According to GGA-PBE, Li₅HS₂ (P6₃/mmc) has a magnetic moment per atom of 0.00 μB per atom.

At the r2SCAN meta-GGA level, RbLaHf₂O₆ (I4̄2m) shows a magnetic moment per atom of 0.00 μB per atom.

At the r2SCAN meta-GGA level, Tl₄(OCN)Cl₃ (R3m) shows a magnetic moment per atom of 0.00 μB per atom.

According to r2SCAN meta-GGA, Zr₂Mo₃Ir (P6₃/mmc) has a magnetic moment per atom of 0.00 μB per atom.

At the r2SCAN meta-GGA level, TlMgAlF6 (F-43m) shows a magnetic moment per atom of 0.00 μB per atom.

At the r²SCAN+rVV10 level, CsK₂P (F4̄3m) shows a magnetic moment per atom of 0.00 μB per atom.

According to r2SCAN meta-GGA, Yb₂Al₃Sn₃ (Pmmm) has a magnetic moment per atom of 0.00 μB per atom.

According to GGA-PBE, β-ThCl₄ has a magnetic moment per atom of 0.00 μB per atom.

At the r2SCAN meta-GGA level, K₂FeCuSb₂ (P4̄m2) shows a magnetic moment per atom of 0.00 μB per atom.

According to r²SCAN+rVV10, MnO(OH)·2H2O (P21) has a magnetic moment per atom of 0.00 μB per atom.

According to r2SCAN meta-GGA, Sc₄OsC₅ (Pmmm) has a magnetic moment per atom of 0.05 μB per atom.

According to GGA-PBE, Ho5Tl3 (I4/mcm) (remark: 4f moments left out) has a magnetic moment per atom of 0.00 μB per atom.

According to r2SCAN meta-GGA, KAgO (Cmc2₁) has a magnetic moment per atom of 0.00 μB per atom.

At the HSE06 hybrid DFT level, SrBiO₂Cl (Cmcm) shows a magnetic moment per atom of 0.00 μB per atom.

According to r2SCAN meta-GGA, Np2Zn17 (R-3m) has a magnetic moment per atom of 0.00 μB per atom.

According to r2SCAN meta-GGA, Tl₂HfF₆ (P3̄m1) has a magnetic moment per atom of 0.00 μB per atom.

According to r²SCANh, CaCo₄O₅ (Pbcn) has a magnetic moment per atom of 0.00 μB per atom.

According to r²SCAN+rVV10, K₂CrCl₄ (P1̄) has a magnetic moment per atom of 0.00 μB per atom.

According to r2SCAN meta-GGA, RbMn2AsTe (I4mm) has a magnetic moment per atom of 0.00 μB per atom.

At the HSE06 hybrid DFT level, TlIn₂F₇ (Cmmm) shows a magnetic moment per atom of 0.00 μB per atom.

According to r²SCAN+rVV10, CsTl2VO4 (Imm2) has a magnetic moment per atom of 0.00 μB per atom.

At the r²SCAN+U level, Li₂CaSiO₄ (I4̄2m) shows a magnetic moment per atom of 0.00 μB per atom.

According to r²SCAN+rVV10, CsSnF3 (R3m) has a magnetic moment per atom of 0.00 μB per atom.

At the GGA-PBE level, CaLa₃CuSb₄ (R3m) shows a magnetic moment per atom of 0.00 μB per atom.

According to r2SCAN meta-GGA, HfMnSi (P-62m) has a magnetic moment per atom of 0.88 μB per atom.

At the r²SCAN+U level, K₃Mo₂Cl₉ (R3) shows a magnetic moment per atom of 0.00 μB per atom.

At the r2SCAN meta-GGA level, BaCu₂Te₂ (I4/mmm) shows a magnetic moment per atom of 0.00 μB per atom.

According to r²SCAN+U, NaFe₂O₃ (C2/m) has a magnetic moment per atom of 0.17 μB per atom.

At the HSEsol level, SrHg₂ZnO₄ (I222) shows a magnetic moment per atom of 0.00 μB per atom.

According to r2SCAN meta-GGA, Th2NbO5 (I4/m) has a magnetic moment per atom of 0.00 μB per atom.

At the vdW-DF-cx level, AgRuO3 (R-3) shows a magnetic moment per atom of 0.00 μB per atom.

According to HSE06 hybrid DFT, ZnGeF6 (Fdd2) has a magnetic moment per atom of 0.00 μB per atom.